Compound & Space group & System & Theory & Distance between the W-W neighbours that the load stretches most (at 0% tensile strain) [Å] & Distance between the W-W neighbours that the load stretches most (at 1% tensile strain) [Å] & Distance between the W-W neighbours that the load stretches most (at 2.5% tensile strain) [Å] & Distance between the W-W neighbours that the load stretches most (at 5% tensile strain) [Å] & Distance between the W-W neighbours that the load stretches most (at 7.5% tensile strain) [Å] & Distance between the W-W neighbours that the load stretches most (at 10% tensile strain) [Å] \\
\hline
W & Pm-3n & A15 structure, in tension along [111], other stresses relaxed & r²SCAN & 2.823 & 2.837 & 2.859 & 2.895 & 2.932 & 2.967 \\